DFT results

r²SCAN with half a core hole predicts that an O atom (neighbours Zn at 1.91 Å (which has 3 O), In at 2.11 Å (6 O), Zn at 2.13 Å (4 O), Zn at 2.18 Å (4 O); 2.73 Å from the defect) at an O vacancy (charge +2; the missing O was bonded to 4 Zn; nearest metals Zn at 1.5 Å, Zn at 1.9 Å, Zn at 2.8 Å, Zn at 2.9 Å and Zn at 3.0 Å) in amorphous In-Zn mixed oxide with a molar In-to-Zn ratio of 1:3 (remark: such values missed their lab check; a learned potential made the glass; includes a lasting rearrangement of the glass) has an O K-edge XAS onset shift vs. the same atom in the defect-free structure of 0.41 eV and an O K-edge absorption centroid shift relative to the same atom without the defect of -0.30 eV.

r²SCAN with half a core hole predicts that an O atom (neighbours In at 2.06 Å (which has 5 O), In at 2.07 Å (5 O), In at 2.07 Å (6 O); 2.51 Å from the defect) at an O vacancy (charge 0; the missing O was bonded to 4 In; nearest metals In at 1.9 Å, In at 2.0 Å, In at 2.4 Å, In at 2.5 Å and In at 3.6 Å) in glassy In2O3 (remark: such values missed their lab check; a learned potential made the glass; it may ionize in a larger cell) has an O K-edge XAS onset shift vs. the same atom in the defect-free structure of -0.21 eV and an O K-edge absorption centroid shift relative to the same atom without the defect of -0.20 eV.

r²SCAN with half a core hole gives an O atom (of a hydroxyl; neighbours Zn at 1.95 Å (which has 4 O), Zn at 1.95 Å (4 O), Zn at 2.35 Å (4 O); H at 0.970 Å; 0.97 Å from the defect) at interstitial H (charge +1; as a hydroxyl; nearest metals Zn at 2.3 Å, Zn at 2.4 Å, Zn at 2.5 Å, Zn at 2.8 Å and Zn at 3.2 Å) in amorphous Ga-Zn mixed oxide with a molar Ga-to-Zn ratio of 1:1 (remark: such values missed their lab check; a learned potential made the glass) an O K-edge XAS onset shift vs. the same atom in the defect-free structure of 2.56 eV and an O K-edge absorption centroid shift relative to the same atom without the defect of 1.19 eV.

r²SCAN with a full core hole gives an O atom (neighbours Ga at 1.83 Å (which has 4 O), Ga at 1.91 Å (4 O), Zn at 2.00 Å (5 O); 2.59 Å from the defect) at an O vacancy (charge 0; the missing O was bonded to 3 Ga; nearest metals Ga at 1.5 Å, Ga at 1.8 Å, Ga at 2.4 Å, Zn at 3.2 Å and Ga at 3.5 Å) in amorphous Ga-Zn oxide (Ga:Zn = 5:1) (remark: such values missed their lab check; a learned potential made the glass) an O K-edge XAS onset shift vs. the same atom in the defect-free structure of 0.02 eV and an O K-edge absorption centroid shift relative to the same atom without the defect of -0.33 eV.

r²SCAN with half a core hole gives an O atom (neighbours Ga at 1.82 Å (which has 4 O), In at 2.05 Å (5 O), In at 2.15 Å (6 O); 1.91 Å from the defect) at an O vacancy (charge +2; the missing O was bonded to 2 In, 1 Ga and 1 Zn; nearest metals In at 2.3 Å, In at 2.6 Å, Zn at 2.7 Å, Ga at 2.7 Å and In at 3.4 Å) in a-In–Ga–Zn–O with cation ratio In:Ga:Zn = 2:3:1 (remark: such values missed their lab check; a learned potential made the glass) an O K-edge XAS onset shift vs. the same atom in the defect-free structure of 0.45 eV and an O K-edge absorption centroid shift relative to the same atom without the defect of 0.16 eV.

r²SCAN with half a core hole predicts that a hydroxyl's O at interstitial H (charge +1) in glassy InGaZnO4 (remark: such values missed their lab check; a learned potential made the glass; some sites aren't minima in HSE06; some sites include a lasting rearrangement of the glass) has a maximum signed shift among 66 sites of the O K-edge NEXAFS onset from that of the same atom in the defect-free cell of 2.96 eV, a standard deviation (1σ) of the O K-edge absorption onset shift over 66 sites of 0.39 eV, a shift of the O K-edge absorption onset relative to the same atom without the defect, mean over the 4 sites bonded to 2 In of 1.67 eV and an E_onset(defect) − E_onset(defect-free) for the O K edge of the same atom, averaged over the 7 sites bound to 2 In and 1 Ga of 2.11 eV.

LAK with a full core hole on r²SCAN geometries predicts that an O atom (neighbours Zn at 2.05 Å (which has 4 O), In at 2.15 Å (6 O), In at 2.17 Å (6 O), In at 2.20 Å (3 O); 3.39 Å from the defect) at an O vacancy (charge 0; the missing O was bonded to 1 In and 2 Ga; nearest metals In at 1.5 Å, Ga at 1.7 Å, Ga at 2.8 Å, Zn at 3.2 Å and Zn at 3.3 Å) in a-In–Ga–Zn–O with cation ratio In:Ga:Zn = 2:1:1 (remark: such values missed their lab check; a learned potential made the glass) has an O K-edge XAS onset shift vs. the same atom in the defect-free structure of -0.05 eV and an O K-edge absorption centroid shift relative to the same atom without the defect of -0.20 eV.

r²SCAN with a full core hole gives an O atom (neighbours Ga at 1.88 Å (which has 4 O), Ga at 1.88 Å (5 O), In at 2.20 Å (5 O); 2.26 Å from the defect) at an O vacancy (charge +2; the missing O was bonded to 2 In and 2 Ga; nearest metals In at 2.0 Å, Ga at 2.3 Å, Ga at 2.4 Å, In at 2.5 Å and In at 3.5 Å) in amorphous In-Ga mixed oxide with a molar In-to-Ga ratio of 1:2 (remark: such values missed their lab check; a learned potential made the glass) an O K-edge XAS onset shift vs. the same atom in the defect-free structure of -0.22 eV and an O K-edge absorption centroid shift relative to the same atom without the defect of 0.22 eV.

LAK with a full core hole on r²SCAN geometries predicts that an O atom (of a hydroxyl; neighbours In at 2.09 Å (which has 5 O), In at 2.14 Å (6 O), In at 2.55 Å (6 O); H at 0.992 Å; 0.99 Å from the defect) at interstitial H (charge +1; as a hydroxyl; nearest metals In at 2.5 Å, In at 2.5 Å, In at 2.8 Å, In at 3.0 Å and In at 3.1 Å) in amorphous In-Ga mixed oxide with a molar In-to-Ga ratio of 2:1 (remark: such values missed their lab check; a learned potential made the glass) has an O K-edge XAS onset shift vs. the same atom in the defect-free structure of 2.20 eV and an O K-edge absorption centroid shift relative to the same atom without the defect of 1.06 eV.

r²SCAN with half a core hole predicts that an O atom (neighbours Ga at 1.88 Å (which has 4 O), In at 2.06 Å (5 O), In at 2.30 Å (6 O); 2.24 Å from the defect) at an O vacancy (charge +2; the missing O was bonded to 2 In and 1 Ga; nearest metals Ga at 2.0 Å, In at 2.2 Å, In at 2.5 Å, Ga at 3.3 Å and Zn at 3.6 Å) in a-In–Ga–Zn–O with cation ratio In:Ga:Zn = 2:1:2 (remark: such values missed their lab check; a learned potential made the glass; includes a lasting rearrangement of the glass) has an O K-edge XAS onset shift vs. the same atom in the defect-free structure of -0.47 eV and an O K-edge absorption centroid shift relative to the same atom without the defect of 0.12 eV.

r²SCAN with a full core hole gives an O atom (of a hydroxyl; neighbours Zn at 1.95 Å (which has 4 O), Zn at 1.99 Å (4 O), Zn at 2.04 Å (4 O); H at 1.030 Å; 1.03 Å from the defect) at interstitial H (charge +1; as a hydroxyl; nearest metals Zn at 2.4 Å, Zn at 2.6 Å, Zn at 2.6 Å, Zn at 2.6 Å and Zn at 2.7 Å) in amorphous In-Zn oxide (In:Zn = 1:2) (remark: such values missed their lab check; a learned potential made the glass; the structure isn't a minimum in HSE06) an O K-edge XAS onset shift vs. the same atom in the defect-free structure of 1.25 eV and an O K-edge absorption centroid shift relative to the same atom without the defect of 1.17 eV.

LAK with a full core hole on r²SCAN geometries gives an O atom (neighbours Ga at 1.86 Å (which has 4 O), Ga at 1.90 Å (4 O), Ga at 2.03 Å (5 O); 2.52 Å from the defect) at an O vacancy (charge +2; the missing O was bonded to 1 In and 2 Ga; nearest metals Ga at 2.6 Å, In at 2.6 Å, Ga at 2.8 Å, Ga at 3.0 Å and Ga at 3.2 Å) in a-In–Ga–Zn–O with cation ratio In:Ga:Zn = 1:4:1 (remark: such values missed their lab check; a learned potential made the glass) an O K-edge XAS onset shift vs. the same atom in the defect-free structure of 0.34 eV and an O K-edge absorption centroid shift relative to the same atom without the defect of -0.34 eV.